Calculated properties

Formula  Symmetry  System  Method  Remark  Result
wurtzite AlN alloyed with Lu at 33.3% of the cation sites  -  stress-free, one quasi-random Al32Lu16N48 cell, single domain  hybrid DFT (HSE06)  not checked against measurements  piezoelectric constant e33 2.17 C/m²; piezoelectric constant e31 -0.74 C/m²; piezoelectric constant e15 -0.31 C/m²; piezoelectric constant e31,f of a clamped film -1.95 C/m²
Zn in place of one Si atom 2.1 Å below the Sc-terminated ScSi(010) surface  -  axes c < a < b  rev-vdW-DF2  this method missed its lab check on pure metals; run without spin, though it may be magnetic  substitution energy (Zn taken from solid Zn, Si returned to solid Si) 0.91 eV
the gas-phase dissociative ionization e⁻ + GaEt3 → GaEt2⁺ + C2H5 + 2 e⁻  -  -  ωB97M-V//ωB97X-D3(BJ)  not checked against measurements  thermochemical threshold energy at 0 K 8.75 eV
Al  Fm3̄m, cubic  defect pair of titanium and off-center sulfur, each replacing one aluminum atom,, 108-site supercell, 2.47 Å apart, on lattice sites 2.82 Å apart, sharing 2 host neighbours, S beside 3 Al  DFT (r2SCAN)  -  shortest S-Al distance 2.50 Å; displacement of S off the lattice site 0.56 Å
isolated neutral Sn–Ba atom pair  -  lowest electronic state found, relative to the separate atoms  scalar-relativistic PBE0  not checked against measurements  interaction energy (1.4 Å apart) 67.98 eV; interaction energy (1.5 Å apart) 47.59 eV; interaction energy (1.6 Å apart) 33.15 eV; interaction energy (1.8 Å apart) 15.63 eV; interaction energy (2 Å apart) 6.877 eV; interaction energy (2.2 Å apart) 2.586 eV
wurtzite GaN alloyed with B at 16.7% of the cation sites  -  (0001) film at -2% biaxial strain, one quasi-random Ga40B8N48 cell, uniform polarization reversal through the layered hexagonal structure  HSE06 on r²SCAN+rVV10 geometries  not checked against measurements  switching barrier 429.4 meV per formula unit
Hf(OiPr)4 adsorbed on Si(100)-(2×1), with one H on each dimer atom  -  coverage 0.42 per nm², intact  r²SCAN+rVV10  -  net Bader charge on the adsorbate -0.03 e; vacuum level shift on adsorption -0.32 eV
clean (110) surface of molybdenum  -  tetrakis(dimethylamido)hafnium adsorbed on a full inhibitor layer of acetic acid (bound by AcOH → C2H3O* + O* + ½ H2; 3.9 per nm²), less one molecule per cell,, 1.54 nm² cell  transition-state theory on optB88-vdW//r²SCAN+rVV10  not checked against measurements; with estimated vibrations  Arrhenius activation energy of molecular desorption (250 °C) 1.76 eV; log10 of the rate constant of molecular desorption in s⁻¹ (150 °C) 2.1; log10 of the rate constant of molecular desorption in s⁻¹ (250 °C) 6.1; log10 of the rate constant of molecular desorption in s⁻¹ (350 °C) 8.8
Cu(100) with 1.0 H per nm² on its terrace  -  etch step *Cu + *H → CuH(g) (the Cu is an adatom, and takes H from the terrace), 1.01 nm² cell  r²SCAN+rVV10  -  Cu-H distance at the transition state (a bond that the reaction forms) 2.18 Å; Cu-H distance at the transition state (a bond that the reaction breaks, shorter of two) 1.73 Å; Cu-H distance at the transition state (a bond that the reaction breaks, longer of two) 2.31 Å; lower bound on the transition state's imaginary frequency 513 cm-1
Au adatom on freestanding monolayer buckled arsenene  -  -  rev-vdW-DF2  such values missed their lab check  transition level above valence band (+1/0) 0.21 eV; transition level below conduction band (+1/0) 1.35 eV; transition level relative to the vacuum level (+1/0) -5.28 eV; transition level above valence band (0/-1) 1.20 eV; transition level below conduction band (0/-1) 0.36 eV; transition level relative to the vacuum level (0/-1) -4.29 eV
Mg-substituted polar orthorhombic Hf₀.₅Zr₀.₅O₂ with Mg on 3.12% of cation sites and 1.56% of the O sites vacant to compensate it  -  (111) film at -3% biaxial strain, one quasi-random Zr16Hf15MgO63 cell, uniform polarization reversal through the tetragonal structure  DFT (r2SCAN)  not checked against measurements; the tetragonal structure is no minimum here, so the path may pass by others  switching barrier 28.7 meV per formula unit; energy of the reversed state relative to the start, with the dopants left in place 15.1 meV per formula unit; spontaneous polarization (half the charge switched along c) 51.4 μC/cm²
Si0.5Ge0.5(100)-(2×1), with one H on each dimer atom  -  etch step (*Ge)(*GeH)(*Si)SiH + HF(g) + H2O(g) → (*Ge)(*GeH)(*Si)SiF + H2(g) + H2O(g) (HF replacing H, with H2O as the proton's relay), at a site where one Si atom starts bonded to H at 1.49, Si at 2.36, Ge at 2.40, Ge at 2.45 Å, 1.22 nm² cell  transition-state theory on rev-vdW-DF2//r²SCAN+rVV10  r2SCAN+rVV10 missed its lab check on barriers; one random arrangement of the alloy  log10 of the rate constant of crossing the barrier in s⁻¹ (from the adsorbed state, 25 °C) -2.4; log10 of the rate constant of crossing the barrier in s⁻¹ (from the adsorbed state, 250 °C) 3.7; log10 of the rate constant of crossing the barrier in s⁻¹ (from the adsorbed state, 600 °C) 6.9